Calculated properties

[r2SCAN+D4] (311) fluorite calcium fluoride surface, t_film = 16.3 Å: E_surf = 1.18 J/m2; vs expt.: CaF2 (Fm-3m): surface energy 0.45 J/m² (298 K)
[BEEF-vdW] (001) Mo3Ge2Si4 surface (I4/mmm), t_film = 11.9 Å (remark: doubtful: it includes the strain energy of another functional's geometry): E_surf = 2.48 J/m2
[DFT (r2SCAN)] SrCaSe3S (Aem2): ρ = 4.337 g/cm3, mean nearest-neighbour distance = 2.585 Å, unit-cell parameter a = 7.709 Å, unit cell dimension b = 8.879 Å, c-axis length = 8.875 Å, average distance from Se to the nearest atom = 2.349 Å
[DFT (r2SCAN)] Cs6AlSb3 (P21/m): shortest interatomic distance = 2.627 Å
[DFT (PBEsol)] Cs2Ba3Cu2Sb2S10 (P-1), Br(S) defect (site 1 of 5), 1 out of 20: M_tot per cell = 1 μ_B, maximum local spin moment = 0.180 μ_B
[DFT (r2SCAN)] Ti4Pt4GeSi3 (R3m), V(Ti)^0 defect (site 4 of 4), relative to the pure elements, supercell of 36 atoms: defect formation enthalpy ΔH_f = 4.76 eV
[hybrid DFT (HSE06)] (001) orthorhombic bismuth manganite surface, t_film = 5.4 Å: maximum local spin moment = 3.407 μ_B
[DFT (r2SCAN)] (110) Zr2InAl surface (Pmmm), t_film = 7.5 Å: work function φ = 4.12 eV
[hybrid DFT (HSE06)] LaPdGa2Al4 (P4/mmm), Au(Pd) defect, 1 out of 4 (remark: doubtful: it includes the strain energy of another functional's geometry): ΔE_sub = 1.27 eV
[EV93] Zr2Co2Au (P4/mbm), (100) surface, 10.4 Å film: work function φ = 3.12 eV
[HSE12s] (010) CsAu2P surface (Cmcm), t_film = 14.4 Å: electron affinity χ = 1.83 eV
[DFT (r2SCAN)] Sr3BSbO3 (P63/mmc), P substituting for Sb, 1 in 6: ΔE_sub = 0.25 eV
[mBEEF] CaRuPtSi2 (I-4m2), Ca(i)^0 defect, relative to the pure elements, supercell of 25 atoms (remark: doubtful: it includes the strain energy of another functional's geometry): defect formation enthalpy ΔH_f = 5.57 eV
[DFT (r2SCAN)] Cu2ZnO4 (C2/c), neutral Zn-on-Cu antisite, 28-atom cell: average outward displacement of the defect's nearest neighbors = 0.083 Å, maximum change in position of a host atom = 0.102 Å
[r2SCAN+D3(BJ)] Mo4Se5Te3 (Pm), I substituting for Te (site 2 of 3), 1 in 6: unit-cell parameter a = 5.841 Å, unit cell dimension b = 3.387 Å, c-axis length = 13.55 Å, mean dopant–neighbour distance over the 3 closest atoms = 2.795 Å, ΔV/V (per-atom volumes) = -0.177 %
[r2SCAN+SOC] TaPd6Te (P4/mmm), Pd(Te)^0 defect, 32 atoms per supercell: average DOS within approximately ±0.4 eV of the Fermi level = 0.461 states/eV per atom
[DD-r2SCANH] Q-phase sodium niobate: computed largest spacing between adjacent energy levels near the Fermi level = 4.326 eV, computed E_LUMO − E_HOMO = 4.326 eV; vs expt.: optical gap 3.52 eV (orthorhombic, powder, diffuse reflectance Tauc plot)
[r2SCAN+D4] magnesium indium selenide (MgIn2Se4) (P-42m), As(Se) defect, 1 out of 16: computed largest spacing between adjacent energy levels near the Fermi level = 1.064 eV, computed E_LUMO − E_HOMO = 1.064 eV
[hybrid DFT (HSE06)] Mo3Cu4Al4 (Cm), V(Al)^0 defect (site 1 of 4), relative to the pure elements, supercell of 33 atoms (remark: doubtful: it includes the strain energy of another functional's geometry): defect formation enthalpy ΔH_f = 2.66 eV
[DFT (LDA)] (010) InAl3Sb4 surface (Cm), t_film = 4.4 Å: valence band maximum below the vacuum level = 5.13 eV
[DFT (PBEsol)] chalcopyrite cadmium germanium phosphide (I-42d), Se(P) defect, 1 out of 16: ΔE_sub = 0.30 eV
[mTASK] Ca4AuAg2In (R-3m), Ga(Au) defect, 1 out of 4: average DOS within approximately ±0.4 eV of the Fermi level = 0.439 states/eV per atom
[DFT (PBEsol)] (11-20) LuTeH surface (P-6m2), t_film = 9.6 Å: E_surf = 0.94 J/m2
[vdW-DF-C09] MoCr2 (Fd-3m): average DOS within approximately ±0.4 eV of the Fermi level = 1.333 states/eV per atom